Calculated properties

In2AsSb in P-4m2; PBE; DOS within ~0.2 eV of E_F: 0.422 states/eV per atom
AlRuAuNi in Pmmm, pressure: 9 GPa; PBE; DOS within ~0.2 eV of E_F: 0.832 states/eV per atom; ⟨v_F⟩: 2.568 10⁵ m/s
Si4C3Ge in Pm, (001) biaxial strain, ε_∥ = +2%, ε_⊥ = 0; LDA; DOS within ~0.2 eV of E_F: 0.116 states/eV per atom
Al2Ni in I4/mmm, +1% isotropic strain within the (001) plane; RPBE; DOS within ~0.2 eV of E_F: 0.260 states/eV per atom; ⟨v_F⟩: 8.231 10⁵ m/s; E_strain: 1.998 meV per atom; mean in-plane normal stress in the tension-positive convention: 2.021 GPa
SnMo in P2_13; TPSS; DOS within ~0.2 eV of E_F: 0.953 states/eV per atom
VTiTa2C4 in P2/m, +3% isotropic strain within the (001) plane; LDA (VWN); DOS within ~0.2 eV of E_F: 0.423 states/eV per atom
GeSi6C in Pm, +3% biaxial strain in the (010) plane; LDA (remark: doubtful); DOS within ~0.2 eV of E_F: 0.119 states/eV per atom
Al3CuNi in P3m1, sheared by +3.6% between the [1-100] and [0001] axes; PBEsol; DOS within ~0.2 eV of E_F: 0.201 states/eV per atom; E_strain: 4.807 meV per atom; τ_shear: 3.077 GPa